Computed values

When YLu₃W₄N₁₂ (C2) is calculated with DFT-HSE06, the energy of mixing from YWN3 and LuWN3 in the C2/c structure is 4.727 meV/atom.